Simulation summary

DFT-r2SCAN predicts that CaBe3O4 [P-62c] has a density of 2.80 g/cm³, an energy above competing phases of 78 meV/atom and a cohesive energy of 6.07 eV/atom.
DFT-HSE06 gives Ca2(O2)F2 [P21/m] a computed least direct gap of 5.61 eV.